Calculations on AgAuGa2Te4 (I-4) with HSE yield a calculated E$_{gap}$ of 0.8 eV. Calculations on trigonal Ca$_2$FePdH$_6$ (P-3m1, #164) with HSE yield a calculated E$_g$^dir of 1.99 eV. With r²SCAN+rVV10, we obtain for the (110) surface of tetragonal AgCuHgGeTe$_4$ (I-4, #82) a specific surface energy of 0.5 J m-2. Calculations on pyrite-type MgTe2 (Pa-3) (temperature: 600, bands: hse06, doping: 21) with Boltzmann transport at a constant relaxation time (r²SCAN's bands fitted to HSE06's, without spin-orbit coupling) yield a Seebeck coefficient at 600 K and a hole concentration of 10²¹ cm⁻³ in the constant relaxation time approximation of 95 μV/K, a hole transport effective mass at 600 K and a carrier density of 10²¹ cm⁻³ of 0.63 mₑ, a hole complexity factor at 600 K and p = 10²¹ cm⁻³ of 4.4, a power factor S²σ at optimal hole doping at 600 K for a relaxation time of 10 fs of 51.9 μW/(cm K²), a maximum p-type power factor along the best axis at 600 K (τ = 10 fs) of 51.9 μW/(cm K²) and a peak σS² along the most favourable axis relative to σS² along the least favourable axis at equal p-type doping (600 K) of 1.0.